Crystal & Symmetry & System & experiment & Method & Remark & Highest phonon wavenumber at q = 0 (without LO–TO splitting) [cm^-1] \\
\hline
PtCoO2 & R-3m & +3% biaxial strain in the (10-10) plane, other dimensions held & unstrained PtCoO2 (delafossite, R-3m): highest zone-centre phonon 728 cm⁻¹ (A1g, highest of Raman-active modes only, Raman scattering) & r²SCAN & without LO-TO splitting & 646 \\
SbRh3 & No. 221 & - & - & GGA-PBEsol & without LO-TO splitting & 234 \\